a mean-field microkinetic model on RPBE//rev-vdW-DF2 (worse than guessing on published processes) predicts that thermal ALD of Mo on Mo(110) from Mo((CH3)3CN)2(N(CH3)2)2, then NH3, then H2 (doses: 10 Pa for 2 s then 100 Pa for 10 s then 100 Pa for 10 s, with 5 s purges) (remark: this model missed its lab check; the model has no sink for the precursor's carbon, so any that stays limits growth; no growth of Mo; that may be false, as this functional puts deposition too far uphill) has a net growth per cycle (GPC) of Mo at 100 °C of 0.00 atoms/nm², a net growth per cycle (GPC) of Mo at 200 °C of 0.00 atoms/nm², a net growth per cycle (GPC) of Mo at 300 °C of 0.00 atoms/nm² and a net growth per cycle (GPC) of Mo at 400 °C of 0.00 atoms/nm². a mean-field microkinetic model on rev-vdW-DF2 (worse than guessing on published processes) gives thermal atomic layer deposition of MoSi₂ from MoI₄ followed by SiH₃Cl on the Si-terminated (112) surface of tetragonal MoSi₂ (doses: 10 Pa for 2 s then 100 Pa for 10 s, with 5 s purges) (remark: this model missed its lab check; growth from the precursor alone may be false; some by-products' volatility is assumed; by-products leave only because the model's crowding weakens their binding; self-limited growth, off the film's composition) a net growth per cycle (GPC) of Mo at 300 °C of 1.1 atoms/nm² and a net growth per cycle (GPC) of Si at 300 °C of 0.55 atoms/nm².